crystal  symmetry  case  theory  remark  result
KSr2RuO5(010) surface  Immm  thickness t = 6.1 Å  HSE06  not the ground state  calculated band gap 2.14 eV
Rb2NbCl6  Fm-3m  substitutional tellurium impurity at the chlorine site, 1 out of 24  r²SCAN+SOC  -  substitution energy 1.95 eV